Sr2ScSbO6 in C2/m
functional: GAM
electron effective mass m*: 0.62 mₑ

Fr2TlInI6 in Fm-3m
functional: r²SCAN+SOC
electron effective mass m*: 0.26 mₑ

Zr3TiF8 in R3m
functional: rVV10
electron effective mass m*: 0.96 mₑ

K2PdS2 in Cmc21
functional: hybrid DFT (HSE06)
electron effective mass m*: 0.73 mₑ